B2 AuZn in Pm-3m, (110)-oriented surface, 13.5 Å film by r2SCAN -> N(E) within ~0.2 eV of EF 0.290 states/eV per atom
hcp silver, (11-20)-oriented surface, 5.9 Å film by LDA (remark: doubtful) -> N(E) within ~0.2 eV of EF 0.439 states/eV per atom
ScIrSi3 in I4mm, (100)-oriented surface, 4.1 Å film by PBEsol -> N(E) within ~0.2 eV of EF 0.598 states/eV per atom
CoNi in Fd-3m, (001) surface, 6.9 Å film by rev-vdW-DF2 -> N(E) within ~0.2 eV of EF 1.320 states/eV per atom, spin polarisation near the Fermi level -71.32 %, largest local spin magnetic moment μ_spin 1.812 μ_B
W2CoPtP2 in Pmn21, (100) surface, 4.0 Å film by PBEsol -> N(E) within ~0.2 eV of EF 1.019 states/eV per atom
LaScSi in I4/mmm, (100)-oriented surface, 8.7 Å film by PBE -> N(E) within ~0.2 eV of EF 1.493 states/eV per atom
In3Sn in Cm by PBE -> N(E) within ~0.2 eV of EF 0.326 states/eV per atom
PdNi5 in C2/m by PBE -> N(E) within ~0.2 eV of EF 1.688 states/eV per atom, spin polarisation near the Fermi level -80.62 %, largest local spin magnetic moment μ_spin 0.699 μ_B
rock-salt ScN in Fm-3m, (001) surface, 8.9 Å film by PBE+rVV10L -> N(E) within ~0.2 eV of EF 0.016 states/eV per atom
CoNiGeSi3 in R3m, (11-20)-oriented surface, 5.7 Å film by r2SCAN -> N(E) within ~0.2 eV of EF 0.537 states/eV per atom
PdPtSbBi in P3m1 by BLYP -> N(E) within ~0.2 eV of EF 0.524 states/eV per atom, ⟨vF⟩ 7.333 10⁵ m/s
PtAu in P4/mmm, (110)-oriented surface, 12.1 Å film by PBEsol (remark: doubtful: the k-mesh, or the interpolation on it, may be too coarse) -> N(E) within ~0.2 eV of EF 0.969 states/eV per atom